DFT results

## SrPdZnGe2 in I-4m2, #119
HSE06 results
density of states within about 0.2 eV of the Fermi level: 0.277 states/eV per atom

## Sr2MgIr4Sb3 in C222, #21, palladium-on-iridium substitution (site 1 of 3), 1 out of 12
optB88-vdW results
density of states within about 0.4 eV of the Fermi level: 0.549 states/eV per atom

## FrLuS2 in R-3m, #166
HSE06 results
lattice constant a: 4.037 Å
lattice constant c: 24.45 Å
density: 6.671 g/cm³
mean distance to the nearest neighbour: 2.932 Å
mean distance from Lu to its 6 nearest neighbours: 2.734 Å

## Mo2CrIr5 in Amm2, #38, neutral antisite molybdenum on the iridium sublattice (site 2 of 3), relative to the pure elements, supercell of 32 atoms
PBEsol results
formation energy: 0.75 eV

## Fr5Br4I in Immm, (100) surface, 10.5 Å film
r2SCAN+D3(BJ) results
ionization potential: 5.25 eV

## CaIrSn in P-62m, #189
PBEsol results
bulk modulus: 103 GPa

## ScAgSn in P-6m2, #187, (11-20) slab, film 11.7 angstroms in thickness
vdW-DF results
density of states within about 0.2 eV of the Fermi level: 0.793 states/eV per atom

## wadsleyite-type Zn2SiO4, indium-on-silicon substitution, 1 out of 4
r2SCAN results
net spin moment of the cell: 1 μB
largest spin moment on one atom: 0.207 μB

## Pt3NiAl2 in C2/m, Ag substituting for Pt (next to 6 Al, 2 Ni and 4 Pt), 1 in 18
PBEsol results
density of states within about 0.4 eV of the Fermi level: 0.389 states/eV per atom

## WTiSn2S8 in C2/m
r2SCAN results
lattice constant a: 12.50 Å
lattice constant b: 7.461 Å
lattice constant c: 6.918 Å

## HfTi2Fe3IrRh2Ga3 in Cm
PBEsol results
computed band gap: 0.00 eV

## Hf5SSe8Te in Cm, sheet, 2 layers
rVV10 results
electron affinity: 5.08 eV

## Bi3Se3O in P63/m, #176, (0001) slab, film 9.0 angstroms in thickness
SevenNet-0 (machine-learned potential) results
surface energy: 0.09 J/m2

## SnPtS2Te2 in P3m1, #156
r2SCAN+D3(BJ) results
density of states within about 0.4 eV of the Fermi level: 0.249 states/eV per atom

## Sc3RhAl3Si2 in P-62m, #189, (10-10) slab, film 17.1 angstroms in thickness
HSE06 results
density of states within about 0.2 eV of the Fermi level: 0.266 states/eV per atom

## Pb3CdSn2Se6 in P1, #1, gallium-on-lead substitution (site 1 of 3), 1 out of 6
r2SCAN results
computed widest gap near the Fermi level: 0.239 eV
computed gap between filled and empty levels: 0.000 eV